Calculated properties

At the optB88-vdW level, a neutral vacant barium site (VBa) in BaY3Ru (P63/mmc, hexagonal) (30-atom cell) shows an electronic density of states near the Fermi level (within about 0.4 eV) of 1.006 states/eV per atom.

At the HSE12s level, a neutral Al vacancy (site 5 of 5) in Ag3Al5 (P1) (32-atom cell) shows an electronic density of states near the Fermi level (within about 0.4 eV) of 0.295 states/eV per atom.